Calculated properties

formula; system; theory; remark; spacing between cation layers 1 and 2 (counted from the face with the higher vacuum level) [Å]; spacing between cation layers 2 and 3 (counted from the face with the higher vacuum level) [Å]; spacing between cation layers 3 and 4 (counted from the face with the higher vacuum level) [Å]; spacing between cation layers 4 and 5 (counted from the face with the higher vacuum level) [Å]; spacing between cation layers 5 and 6 (counted from the face with the higher vacuum level) [Å]
freestanding Hf₀.₅Zr₀.₅O₂ membrane with (001) faces and 6 cation layers, derived from the monoclinic P21/c polymorph; ordered in alternate Hf and Zr planes, both in-plane lattice constants strained by -1.5%, zero adsorbate coverage; r²SCAN+rVV10; not checked against measurements; 2.680; 2.671; 2.667; 2.672; 2.675